First-principles data

zirconium monocarbide (ZrC) (#225) (fully relaxed (110)[1-10] shear deformation) was studied in r²SCAN (remark: past the first instability in r2SCAN), where its distance between the Zr-C neighbours that the load stretches most (at 14% shear strain) equals 2.561 Å, its distance between the Zr-C neighbours that the load stretches most (at 17.5% shear strain) equals 2.624 Å, its distance between the Zr-C neighbours that the load stretches most (at 21% shear strain) equals 2.690 Å, its distance between the Zr-C neighbours that the load stretches most (at 24.5% shear strain) equals 2.758 Å, its distance between the Zr-C neighbours that the load stretches most (at 28% shear strain) equals 2.826 Å and its distance between the Zr-C neighbours that the load stretches most (at 31.5% shear strain) equals 2.897 Å.